Simulation summary

[B2GP-PLYP-D3(BJ)//ωB97X-D3(BJ)] the gas-phase dissociative ionization e⁻ + ClO3F → ClO2F⁺ (as loosely held pieces) + O + 2 e⁻ (remark: not checked against measurements): thermodynamic threshold (T = 0 K) = 14.30 eV
[transition-state theory on optB88-vdW//r2SCAN+rVV10] amorphous TiO2 with 4.1 OH/nm², reaction [C5H5N]H* + Ru(EtCp)2 → [C5H5N]Ru(EtCp)* + EtCpH (Ru(EtCp)2 = bis(ethylcyclopentadienyl)ruthenium) at a full inhibitor layer of pyridine (bound by pyridine + H* → C5H6N*; 1.4 per nm²), less one molecule per cell,, at a gas pressure of 10 Pa, in a 1.46 nm² simulation cell (remark: not checked against measurements; one patch of a glass that a learned potential made; with estimated vibrations): log10 of the site-normalized net reaction rate in s⁻¹ at 150 °C, with competing channels neglected = -11.9, log10 of the site-normalized net reaction rate in s⁻¹ at 250 °C, with competing channels neglected = -9.9, log10 of the site-normalized net reaction rate in s⁻¹ at 350 °C, with competing channels neglected = -8.5
[transition-state theory with Eckart tunneling on PW6B95-D3(BJ)//ωB97X-D3(BJ)] gas-phase reaction SiCl3(CH2CH2CH3) + Si(O)(OSiH3)3 → SiCl3(CH2CHCH3) + Si(OH)(OSiH3)3, second reactant: a molecular model of a non-bridging oxygen, which is an Si-O radical; surface modeled: silica (remark: not checked against measurements; a lower saddle may exist; overstated, as the saddle lies below the reactants): log10 of the high-pressure-limit rate constant (cm³ molecule⁻¹ s⁻¹) at 100 °C = -13.7, log10 of the high-pressure-limit rate constant (cm³ molecule⁻¹ s⁻¹) at 200 °C = -14.5, log10 of the high-pressure-limit rate constant (cm³ molecule⁻¹ s⁻¹) at 300 °C = -15.0, log10 of the high-pressure-limit rate constant (cm³ molecule⁻¹ s⁻¹) at 400 °C = -15.3
[DFT (PBEsol)] Al2O3 [R-3c], corundum-type structure, in shear on (0001) along [-1100], other stresses relaxed (remark: past the first instability in r2SCAN): true shear stress τ at γ = 21% = 22.7 GPa, true shear stress τ at γ = 22.5% = 22.9 GPa, true shear stress τ at γ = 24.5% = 22.5 GPa, true shear stress τ at γ = 28% = 19.1 GPa
[B3LYP-D4/C-PCM] first transition state in the aqueous cleavage of the Si-N bond of Si(OH)3-NHSiH3 (a cluster model of silicon nitride) by two HF, 3 further explicit waters, etchant at 1 mol/L, its parts already together, associative path; at this point: Si-F forms and H transfer: d(Si–N) for the bond to the leaving group = 1.875 angstrom, magnitude of the imaginary vibrational frequency = 174 1/cm, length of the partially formed Si-F bond = 2.327 angstrom, angle θ between the incipient bond and the bond to the leaving group (LG) = 173 degrees
[HSE06 on r2SCAN geometries] amorphous In-Ga-O with In:Ga = 3:1, Ga atom (bonded to 4 O; 3.51 Å from the defect) at an O vacancy (charge +2; the missing O was bonded to 3 In; nearest metals In at 2.3 Å, In at 2.5 Å, In at 2.6 Å, In at 2.6 Å and Ga at 3.5 Å) (remark: such values missed their lab check; a learned potential made the glass): quadrupole interaction constant C_Q of the ⁷¹Ga nucleus = -18.3 MHz
[optB88-vdW on rev-vdW-DF2 geometries] clean Ru(0001) single-crystal surface, ordered monolayer of the phosphonic acid C12H24F3O3P (R-PO(OH)2 → RPO3H* + ½ H2, R = 12,12,12-trifluorododecyl), molecular coverage 3.97 nm⁻², 1 per periodic cell (remark: not checked against measurements): average reaction energy per adsorbate (uncoated surface and gas as reference, negative = favourable) = -3.53 eV
[r2SCAN+rVV10] Pca2₁ HfO2 with an uncompensated oxygen-vacancy concentration of 3.12% of the O sublattice, Hf32O62 cell at its equilibrium lattice parameters: volume/cation = 32.95 Å³, mean anion polar displacement (fluorite reference) = 0.302 angstrom
[r2SCAN+rVV10] phosphorus-doped oxide (PSG) with 1 P per 8 Si (Si32P4O74 cell), reaction P=O + NH3 → P(NH2)-OH of one molecule with one P=O bond, attack on P at one representative 1.46 Å double bond whose O is attached to 1 P, with P–O distances of 1.46, 1.55, 1.57 and 1.57 Å around the attacked atom (remark: this method missed its lab check on reaction energies; the glass is a bond-switching model): overall reaction energy from the free gas molecule and guest-free glass to the product (negative if downhill) = 0.49 eV
[HSE06 hybrid DFT] a-In-Ga-Zn-O (In:Ga:Zn = 3:2:1) containing an H_i defect, average of 5 sites, each surrounded by 1 In + 1 Zn (remark: a learned potential made the glass; probably too shallow; leaves out levels buried in the valence band): occupied KS level of H measured from the conduction-band minimum, q = -1 = -1.90 eV
[RPBE ΔSCF on r2SCAN+rVV10 geometries] bare, unpassivated (110) RuAl, N atom (in C8H24N4Ta; bonded to 2 C and Ta; N-C 1.45 Å, N-Ta 2.04 Å) of reacted Ta(NMe2)5 (split into C8H24N4Ta (on Al and Ru), C2H5N (on Al and Ru) and H (on Ru)), at a coverage of 1.00/nm² (remark: not checked against measurements; other products may be lower; the hole is probably overscreened in this small cell; a charge-transfer final state, so the main line may lie higher): ΔBE(N 1s) vs. the mean BE of inequivalent N atoms bonded to 2 C and Ta in Ta(NMe2)5(g), after adding the work function Φ of the adsorbate-free surface = 0.08 eV
[r2SCAN+rVV10//rev-vdW-DF2] the reaction SiH2OH* → SiH2* + OH* on Si-terminated Mo3Si(110) (remark: not checked against measurements): surface reaction energy ΔE, each adsorbate in its own cell = 0.25 eV